Simulation summary

rev-vdW-DF2 predicts that the band of the O-H stretch of weakly hydrogen-bonded OH bonded to Hf and Si (one mode per cell) at the reacting site after the step Ga-O-H* + HfCl4 → Ga-O-HfCl3* + HCl (earlier: GaMe3 binds at O-H and loses Me as CH4, then H2O replaces the grafted group's Me with OH, releasing CH4 (twice)) on low-cristobalite SiO2(101) (single-silanol coverage: 4.9 nm⁻²) (cell area 1.6 nm²) (remark: not checked against measurements; the product may have lower forms) has an absolute IR intensity A per cell (E-field perpendicular to the surface) of 12 km/mol.